Simulation summary

a-InGaZnO4 at a low density of 5.53 g/cm³, O atom (bonded to 2 In, 1 Ga and 1 Zn; 3.09 Å from the defect) at an O vacancy holding one H (charge -1; as H on metal; the missing O was bonded to 2 In and 1 Zn; nearest metals Zn at 1.7 Å, In at 1.7 Å, In at 2.3 Å, Zn at 3.2 Å and In at 3.3 Å)
functional: LAK on r²SCAN geometries
remark: such values missed their lab check; a learned potential made the glass; metals trap two of the electrons, and in HSE06 such forms are almost never as stable as charge +1
¹⁷O C_Q: -3.22 MHz

the reaction Si2H6* → SiH3SiH2* + H* on Mo(110) precovered with 8.0 O per nm², 1.12 nm² cell
functional: harmonic transition-state theory on rev-vdW-DF2
remark: this method missed its lab check on clean surfaces' barriers; the layer rearranges into a higher form than its reference, and a lower one may exist; an adsorbate has partly split
log10 of the reverse rate coefficient in s⁻¹ per surface site at 300 °C, for unit coverages of the reacting species: 10.0

wurtzite GaN co-doped with Mg (25% of cation sites) and Ti (25% of cation sites), fully relaxed, single Ga24Mg12Ti12N48 SQS
functional: r²SCAN+rVV10
average Bader charge per Ga atom: 1.65 e
average Bader charge per Mg atom: 1.70 e
average Bader charge per Ti atom: 2.03 e
average Bader charge per N atom: -1.76 e

4H-SiC, Co interstitial migration, path: the lowest for long-range travel within one plane, charge 0
functional: HSE06 hybrid DFT
remark: the supercell may bias an open shell's anisotropy; not checked against measurements
minimum eigenvalue of ΔP_ij = P_ij(saddle) − ⟨P_ij(ground state)⟩, averaged over orientations, P being the elastic dipole tensor (positive for expansion): -1.6 eV
middle principal value of the elastic dipole difference between the transition state and the orientational average of the ground state, positive for expansion: 10.0 eV
largest principal value of the saddle-point elastic dipole tensor relative to the orientationally averaged ground-state dipole tensor (positive for lattice expansion): 13.6 eV

NiCl2 + SiH4 → NiH(SiH3)Cl2 (gas phase, oxidative addition)
functional: r²SCAN-D4//ωB97X-D3(BJ)
remark: the same calculation in ωB97M-V missed its lab check on transition metals' reaction enthalpies; spin-contaminated; a species has a lower, rearranged form; a species is a high-lying singlet, not what would really form
heat of reaction ΔH at 298 K: 122.4 kJ mol⁻¹

polar orthorhombic (Pca21) ZrO2 with In on 3.12% of the cation sites and Ta on 3.12% of the cation sites, stress-free, one quasi-random Zr30InTaO64 cell, uniform polarization reversal through the tetragonal structure
functional: r2SCAN meta-GGA
remark: the same calculation in r2SCAN+rVV10 missed its lab check; real films switch at far lower fields
intrinsic coercive field from max. dE/dP along the path, forward switching: 9.7 MV/cm
theoretical intrinsic coercivity from the steepest slope of the polarization-reversal path, backward: 10.8 MV/cm

the reaction Co(CO)* → Co* + CO* on Si-terminated CoSi2(111) precovered with 2.7 Co per nm², 1.12 nm² cell
functional: RPBE//rev-vdW-DF2
remark: this method puts whole depositions too far uphill; the program warned about an electronic state
ΔE_r (each adsorbed species calculated separately): -0.08 eV

ZrSi (Cmcm), Zr–Si vacancy pair
functional: PBEsol + transition-state theory with r²SCAN vibrations
remark: the same calculation in r2SCAN missed its lab check on diffusion in compounds; a lower path may exist
log10 of the defect diffusion coefficient along the b axis in cm²/s at 300 °C: -25.8

single gas-phase pair of neutral Si and Rh atoms, lowest electronic state found, interaction energy divided by the bare nuclear Coulomb repulsion
functional: scalar-relativistic r²SCAN
remark: not checked against measurements
Coulomb screening factor for atoms 0.2 Å apart: 0.249
Coulomb screening factor for atoms 0.25 Å apart: 0.191
Coulomb screening factor for atoms 0.3 Å apart: 0.151
Coulomb screening factor for atoms 0.35 Å apart: 0.122
Coulomb screening factor for atoms 0.4 Å apart: 0.0995
Coulomb screening factor for atoms 0.45 Å apart: 0.0800

non-crystalline SiO2 with 4.1 surface OH groups per square nanometer, reaction O-H* + SiH4 → O-SiH3* + H2, 1.45 nm² supercell
functional: HSE06-D3(BJ)//r²SCAN+rVV10
remark: r2SCAN+rVV10 missed its lab check on barriers; one patch of a glass that a learned potential made; the slab has a lower form
activation energy from the adsorbed state: 1.64 eV
transition-state level, with the zero of energy at the separated reactants: 1.23 eV

H-covered Cu(111) at a coverage of 27.3 H atoms/nm², starting from the clean surface, removal of one surface atom as CuH(g), 0.66 nm² surface cell
functional: RPBE//r²SCAN+rVV10
remark: not checked against measurements; a rebuilt layer, which a real surface needn't reach; an upper bound
removal energy at the easiest site found, with any ligands taken from the surface: 2.39 eV

(CH3)2NNH2 adsorbed on W(110)
functional: optB88-vdW//rev-vdW-DF2
remark: the same calculation in rev-vdW-DF2 missed its lab check on binding energies
harmonic Gibbs free energy of adsorption at 10 Pa and 200 °C: -0.49 eV
harmonic Gibbs free energy of adsorption at 10 Pa and 300 °C: -0.21 eV
harmonic Gibbs free energy of adsorption at 10 Pa and 400 °C: 0.06 eV

free-standing (111) slab of polar orthorhombic (Pca21) ZrO2 with 5 cation layers, polar c axis, NH2⁻ groups added to the positive face and H⁺ ions to the negative face, 1 of each per 46 Å² surface cell
functional: r²SCAN+rVV10
remark: not checked against measurements
⟨d_M–O⟩ for μ_2-O at the negative polar surface: 2.01 Å
mean QTAIM charge of O coordinated by 2 cations at the negative-polarization surface: -1.28 e
⟨d_M–O⟩ for μ_3-O at the negative polar surface: 2.16 Å
mean QTAIM charge of O coordinated by 3 cations at the negative-polarization surface: -1.34 e
⟨d_M–O⟩ for μ_4-O at the negative polar surface: 2.19 Å
mean QTAIM charge of O coordinated by 4 cations at the negative-polarization surface: -1.34 e

initially bare Ge(100), with buckled dimers (p(2×2)), after adsorbing 1.6 O per nm², 1.28 nm² cell
functional: HSE06//r²SCAN+rVV10
remark: a rebuilt layer, which a real surface needn't reach; r2SCAN+rVV10 missed its lab check on level shifts
ΔV_vac relative to the unmodified surface, referenced to the bulk-like potential in the slab interior: 0.24 eV

gaseous triethylantimony (SbEt3), C atom (bonded to 2 H, C and Sb; one of 3 alike), isolated, in vacuum
functional: PBEsol ΔSCF on r²SCAN+rVV10 geometries
remark: its lab check passed, but lacked some of these elements
vacuum-referenced C 1s core-level binding energy calibrated against one experimental peak: 289.81 eV
shift in C 1s core ionisation energy relative to carbon attached to 4 H in CH4 gas: -1.03 eV

the reaction Mo((CH3)3CNH)((CH3)3CN)(NH2)* → Mo((CH3)3CNH2)((CH3)3CN)(NH)* on Mo/N-terminated β-Mo2N(001)
functional: harmonic transition-state theory on r²SCAN+rVV10//rev-vdW-DF2
remark: the same calculation in rev-vdW-DF2 missed its lab check on barriers
log10 k_b(300 °C) in s⁻¹, backward reaction: 8.2

SiClI2_ads → SiI2_ads + Cl_ads on silicon-terminated NbSi2(10-12)
functional: RPBE//rev-vdW-DF2
remark: not checked against measurements; the surface itself rearranges
ΔE_r (each adsorbed species calculated separately): -0.31 eV

elementary step CH2CHCHCH2* + O* → CH2CHCCH2* + OH* on Rh(111)
functional: r²SCAN+rVV10//rev-vdW-DF2
remark: not checked against measurements; the slab's lower magnetic state isn't used
ΔE_r (each adsorbed species calculated separately): 0.23 eV

electron-attachment-induced cleavage of vapor-phase RuCl2(CO)3 into neutral RuCl(CO)3 and the atomic chlorine anion
functional: ωB97M-V//ωB97X-D3(BJ)
remark: not checked against measurements
thermochemical threshold E_th(0 K): -0.70 eV

C40 MoSi2, Ti interstitial
functional: DD-RSH-CAM
minimum Ti–Si interatomic distance in charge state +2: 2.21 Å
minimum Ti–Si interatomic distance in charge state 0: 2.23 Å

the gas-phase ligand exchange Co(CH2CHCH2)(CO)3 + Zn(C2H5)2 → Co(C2H5)(CO)3 + Zn(CH2CHCH2)(C2H5)
functional: transition-state theory with Eckart tunneling on PBE0-D3(BJ)//ωB97X-D3(BJ)
remark: not checked against measurements
log10 of the bimolecular rate constant in cm³/(molecule·s) at 100 °C (high-pressure limit): -23.8
log10 of the bimolecular rate constant in cm³/(molecule·s) at 200 °C (high-pressure limit): -22.2
log10 of the bimolecular rate constant in cm³/(molecule·s) at 300 °C (high-pressure limit): -21.1
log10 of the bimolecular rate constant in cm³/(molecule·s) at 400 °C (high-pressure limit): -20.4

the gas-phase dissociation RuI2(CO)2⁻ → RuI(CO)2 + I⁻
functional: ωB97M-V//ωB97X-D3(BJ)
remark: not checked against measurements
dissociation energy at 0 K: 2.22 eV

F-atom loss on electron ionization of gaseous ReF3 (products: ReF2⁺ + F + 2 e⁻)
functional: B2GP-PLYP-D3(BJ)//ωB97X-D3(BJ)
remark: not checked against measurements
thermochemical threshold E_th(0 K): 13.83 eV

wurtzite AlN co-doped with Li (8.33% of cation sites) and Ta (8.33% of cation sites), fully relaxed, single Al40Li4Ta4N48 SQS
functional: r²SCAN+rVV10
remark: this method missed its lab check
k_t^2: 14.4 %